DFT results

| Compound | Space group | Case | Theory | Remark | Result |
|---|---|---|---|---|---|
| Ti2SiC | P63/mmc, No. 194 | C self-interstitial (C_i) | DFT (r2SCAN) | - | C–host binding energy for a single guest atom -0.81 eV; relaxation volume of one C interstitial 8.4 Å³; M_tot(host cell + one C atom) − M_tot(host cell) 0.00 μB |
| ordered In0.75Al0.25N | Cm, No. 8 | interstitial C (C_i) | DFT (r2SCAN) | may include the filling of a band | C–host binding energy for a single guest atom -3.40 eV |
| Hf2TaC3 | Pnma, No. 62 | C self-interstitial (C_i) | DFT (r2SCAN) | - | C–host binding energy for a single guest atom -4.17 eV; relaxation volume of one C interstitial 12.1 Å³; M_tot(host cell + one C atom) − M_tot(host cell) 0.00 μB |
| Ba3Nb16O23 | Cmmm | interstitial C | DFT (r2SCAN) | - | C–host binding energy for a single guest atom 0.31 eV; relaxation volume of one C interstitial 6.4 Å³; M_tot(host cell + one C atom) − M_tot(host cell) 0.00 μB |
| CuAg | P4/nmm, No. 129 | interstitial C (C_i) | DFT (r2SCAN) | - | C–host binding energy for a single guest atom -2.29 eV; relaxation volume of one C interstitial 11.4 Å³; M_tot(host cell + one C atom) − M_tot(host cell) 0.00 μB |
| Zr5C3N2 | R-3m, No. 166 | C self-interstitial (C_i) | DFT (r2SCAN) | - | C–host binding energy for a single guest atom -3.78 eV; relaxation volume of one C interstitial 11.2 Å³; M_tot(host cell + one C atom) − M_tot(host cell) 0.00 μB |
| Fe7Ni5 | Cmmm, No. 65 | interstitial C (C_i) | DFT (r2SCAN) | - | C–host binding energy for a single guest atom -1.12 eV; relaxation volume of one C interstitial 4.7 Å³; M_tot(host cell + one C atom) − M_tot(host cell) -2.21 μB |
| MgGa2GeN4 | I-42m, No. 121 | interstitial C (C_i) | DFT (r2SCAN) | with the framework broken | C–host binding energy for a single guest atom -5.17 eV |